Simulation summary

bare GaN(10-10) surface, ordered monolayer of the sulfonic acid C6H6O3S (R-SO3H → RSO3* + H*, R = phenyl, H* on a surface anion), 4.06 molecules per nm², 2 per cell; rev-vdW-DF2 (remark: this kind of calculation missed its lab check; such tilts were far too large); mean tilt of the tails from the surface normal: 21.5 degrees
freestanding (101)-oriented tetragonal ZrO2 (P42/nmc) thin film with a thickness of 6 cation layers, indexed on a 3.6 × 3.6 × 5.2 Å cell, with 2 H2O taken up on each face, doped with 2 Al for Zr and 1 O vacancy per 45 Å² cell, dopants in the second cation layer; r2SCAN+rVV10 (remark: not checked against measurements; includes a lasting rearrangement of the host; sensitive to the arrangement of H; the k-mesh can miss a band edge); ionisation energy (face near the dopants): 5.92 eV; ionisation energy (far face): 6.89 eV; electron affinity (face near the dopants): 2.12 eV; electron affinity (far face): 3.09 eV; computed band gap (counting any surface states): 3.8 eV